{"compound": "Co9S8", "space_group": "I4/mmm", "system": "Fe substituting for Co (7-fold site), 1 in 18", "method": "PET-OMat-S (machine-learned potential)", "substitution energy E_sub [eV]": 0.05}